When the (100) surface of Pd5In2Ge in Pbam (14.0 Å film) is calculated with rev-vdW-DF2, the near-Fermi-level density of states (DOS, window half-width ≈ 0.2 eV) is 0.388 states/eV per atom.
We ran r2SCAN+D3(BJ) on a sheet of LuHCl in R-3m (2 layers) and found that its near-Fermi-level density of states (DOS, window half-width ≈ 0.2 eV) is 0.130 states/eV per atom.
We ran r²SCAN on MnPd$_{4}$Al$_{5}$ (110) in P4/mmm (t$_{film}$ = 4.3 Å) and found that its E$_{surf}$ is 1.4 J m⁻².
When Fr$_{2}$BiF$_{6}$ in P-3m1 is calculated with PET-MAD-S 1.6 (machine-learned potential), the cell volume per atom is 20 Å³ per atom.
When SrMgAg$_{2}$In$_{2}$ in P-3m1 is calculated with WC, the near-Fermi-level density of states (DOS, window half-width ≈ 0.2 eV) is 0.420 states/eV per atom.
When V$_{2}$MoFe in Pmma is calculated with vdW-DF (remark: doubtful), the total magnetic moment per atom is 0.1 μB/atom.
When Ag$_{5}$Cu$_{4}$ (110) in I4/mmm (t$_{film}$ = 8.0 Å) is calculated with PBEsol (remark: doubtful), the near-Fermi-level density of states (DOS, window half-width ≈ 0.2 eV) is 0.326 states/eV per atom.
We ran r²SCAN on ZrTi$_{2}$Co$_{2}$Si$_{3}$ in Cmcm and found that its theoretical density is 5.735 g cm⁻³, its average nearest-neighbor distance ⟨d$_{NN}$⟩ is 2.403 Å, its lattice constant a is 3.661 Å, its cell length b is 9.850 Å, its cell length c is 12.49 Å and its avg. distance from Zr to its 15 NNs is 2.997 Å.